Computed values

1. SnHf4S4Se6 (space group P3m1), +3% axial strain along [1-100] at fixed cross-section: r2SCAN+rVV10 mean nearest-neighbour (NN) spacing 2.620 Å, minimum first-shell coordination distance d_min of Hf 2.551 Å, longest Hf bond length in the first coordination shell 2.704 Å
2. C2N2S3 (space group Pnma), on the lattice of C2N2Se3: r2SCAN+D3(BJ) mean nearest-neighbour (NN) spacing 1.442 Å, mean radius of the first coordination shell around the sulfur site 1.879 Å
3. Pb3SrTa2O9 (space group P-3m1), on the lattice of Ba3SrTa2O9: HSE06 mean nearest-neighbour (NN) spacing 2.115 Å, mean radius of the first coordination shell around the lead site 2.862 Å
4. ordered InSbS1.5Te1.5 (space group P2/m), +1.2% shear, axes [100] and [010]: r2SCAN+D3(BJ) mean nearest-neighbour (NN) spacing 2.709 Å, minimum first-shell coordination distance d_min of S 2.528 Å, longest S bond length in the first coordination shell 3.111 Å